Y4BS3 in Cmmm
functional: LDA
D(E) averaged from about 0.4 eV below to about 0.4 eV above EF: 0.306 states/eV per atom

Ta5CN4 in P-6m2, P_N center (site 2 of 2), 1 in 16
functional: OFR2
D(E) averaged from about 0.4 eV below to about 0.4 eV above EF: 0.312 states/eV per atom